DFT results

compound; system; functional; remark; film thickness from the topmost atom of the uncoated substrate to the topmost atom of the monolayer, ignoring hydrogen [angstrom]
bare Rh(111) surface; ordered monolayer of the thiol C11H25NS (R-SH → RS* + ½ H2, R = 11-aminoundecyl), 5.36 molecules per nm², 1 per cell; rev-vdW-DF2; this kind of calculation missed its lab check; 17.2
bare Al(111) surface; ordered monolayer of the sulfonic acid C4H10O3S (R-SO3H → RSO3* + ½ H2, R = butyl), 4.15 molecules per nm², 2 per cell; rev-vdW-DF2; this kind of calculation missed its lab check; 7.2
bare Ir(111); ordered monolayer of the thiol C2H6S (R-SH → RS* + ½ H2, R = ethyl), 3.93 molecules per nm², 1 per cell; rev-vdW-DF2; this kind of calculation missed its lab check; 3.7
clean AlN(10-10) surface; ordered monolayer of the thiol C6H5F9S (R-SH → RS* + H*, R = 1H,1H,2H,2H-perfluorohexyl, H* on a surface anion), 2.59 molecules per nm², 2 per cell; rev-vdW-DF2; this kind of calculation missed its lab check; 7.3
wurtzite ZnO, clean (10-10) surface; ordered monolayer of the thiol C12H10S (R-SH → RS* + H*, R = biphenyl-4-yl, H* on a surface anion), 3.98 molecules per nm², 2 per cell; rev-vdW-DF2; this kind of calculation missed its lab check; 9.2
bare Pt(111) surface; ordered monolayer of the phosphonic acid C6H6F9O3P (R-PO(OH)2 → RPO3H* + ½ H2, R = 1H,1H,2H,2H-perfluorohexyl), 3 molecules per nm², 1 per cell; rev-vdW-DF2; this kind of calculation missed its lab check; 9.4
bare Ni(111) surface; ordered monolayer of the phosphonic acid C8H19O3P (R-PO(OH)2 → RPO3H* + ½ H2, R = octyl), 3.85 molecules per nm², 1 per cell; rev-vdW-DF2; this kind of calculation missed its lab check; 10.0
bare Co(0001) surface; ordered monolayer of the alcohol C18H38O (R-OH → RO* + ½ H2, R = octadecyl), 4.76 molecules per nm², 1 per cell; rev-vdW-DF2; this kind of calculation missed its lab check; 20.2
bare tetragonal SrTiO3(001), SrO-ended; ordered monolayer of the alcohol C10H5F17O (R-OH → RO* + H*, R = 1H,1H,2H,2H-perfluorodecyl, H* on a surface anion), 2.2 molecules per nm², 2 per cell; rev-vdW-DF2; this kind of calculation missed its lab check; 10.1
clean RuAl(110) surface; ordered monolayer of the phosphonic acid C12H27O3P (R-PO(OH)2 → RPO3H* + ½ H2, R = dodecyl), 3.99 molecules per nm², 1 per cell; rev-vdW-DF2; "this kind of calculation missed its lab check; r2SCAN+rVV10's magnetism here may be an artefact"; 14.4
bare θ-TaN(0001), ending in Ta; ordered monolayer of the phosphonic acid C6H7O3P (R-PO(OH)2 → RPO3H* + ½ H2, R = phenyl), 3.84 molecules per nm², 2 per cell; rev-vdW-DF2; "this kind of calculation missed its lab check; not every molecule is bonded to the surface; a ring has leant over, and binds through its carbons; a proton has passed between the heads, so the equation gives their average form"; 5.6
clean GaN(10-10) surface; ordered monolayer of the thiol C12H23F3S (R-SH → RS* + H*, R = 12,12,12-trifluorododecyl, H* on a surface anion), 4.06 molecules per nm², 2 per cell; rev-vdW-DF2; this kind of calculation missed its lab check; 13.8
Si(110):H (1 H per topmost Si); ordered monolayer of the alkene C14H28 (Si-H* + R-CH=CH2 → Si-CH2CH2R*, R = dodecyl), 3.19 molecules per nm², 2 per cell; rev-vdW-DF2; this kind of calculation missed its lab check; 11.7